Computed values

Al solute at the Σ7(321)[-111] STGB of fcc Cu (most stable site, one solute atom per 0.96 nm²) was studied in DFT (r2SCAN), where its minimum Al-Cu distance from the solute equals 2.48 angstrom, its Bader partial charge of the Al impurity atom equals 1.53 e and its Voronoi volume of the Al solute equals 13.5 Å³. Within DFT (r2SCAN), Al at the coincidence interface of Cu(111) with Ta-terminated trigonal Ta2N(0001) (most stable site, one solute atom per 0.72 nm², matched at 13:9 surface cells, rotated by 13.9°, Ta2N strained by -1.2% and -1.2%) (remark: an idealized interface, with no sites tried inside the Ta2N) is found to have a minimum Al-Cu distance from the solute of 2.39 angstrom, a minimum Al-Ta distance from the solute of 2.76 angstrom and a Voronoi volume of the Al solute of 12.8 Å³.